compound & symmetry & system & method & remark & result & measured \\
\hline
HfZrNi4 & F-43m & neutral Hf vacancy, 24-atom cell, from the pure elements & rev-vdW-DF2 & doubtful: it includes the strain energy of another functional's geometry & formation energy 0.75 eV & - \\
NiPd$_5$ & No. 155 & - & MEAM (force field) & - & lowest optical phonon at the zone centre (negative if imaginary) 90.24 cm⁻¹ & - \\
Au$_3$RbSi(11$\bar{2}$0) surface & No. 160 & 6.8 Å film & HSE & - & calculated band gap 0.59 eV & - \\
Pd$_5$V$_2$ & No. 15 & - & TASK & - & density of states within about 0.4 eV of the Fermi level 0.852 states/eV per atom; spin polarisation near the Fermi level 50.82 %; largest spin moment on one atom 2.109 μB & - \\
Au$_3$Pt & No. 12 & - & HSE & - & density of states within about 0.4 eV of the Fermi level 0.195 states/eV per atom & - \\
Li2O & Fm-3m & (311) surface, 13.8 Å film & GGA-PBEsol & - & calculated band gap 2.77 eV & bulk Li2O (Fm-3m): band gap = 8.0 eV (single crystal) \\
Ag$_2$Sc$_2$C(11$\bar{2}$0) surface & No. 166 & 9.7 Å film & HSEsol & doubtful: it includes the strain energy of another functional's geometry & surface energy 1.44 J/m2 & - \\
ordered Cs$_{1.5}$Rb$_{0.5}$Te & No. 115 & neutral vacancy on the cesium sublattice (site 2 of 3), 24-atom cell & r²SCAN & - & mean outward shift of the defect site's first shell of neighbours 0.125 Å; largest shift of a host atom 0.181 Å & - \\